DFT results

Co2GeSi (P21), (100) surface, 8.9 Å film
functional: PBEsol
mean distance to the nearest neighbour: 2.312 Å
distance between the film's outermost nuclei: 7.663 Å
shortest distance between two atoms: 2.264 Å

NiAs-type NiTe (P63/mmc), (11-20) surface, 7.9 Å film
functional: PBEsol
mean distance to the nearest neighbour: 2.508 Å
distance between the film's outermost nuclei: 6.058 Å
shortest distance between two atoms: 2.469 Å

orthorhombic Na₂PbO₂ (P2₁2₁2₁), (0 1 0) face, d_slab = 6.8 Å
functional: PBEsol
mean distance to the nearest neighbour: 2.178 Å
distance between the film's outermost nuclei: 9.040 Å
shortest distance between two atoms: 2.103 Å

orthorhombic InAl₂P₃ (Imm2), (1 0 0) face, d_slab = 8.0 Å
functional: PBE
mean distance to the nearest neighbour: 2.385 Å
distance between the film's outermost nuclei: 6.521 Å
shortest distance between two atoms: 2.334 Å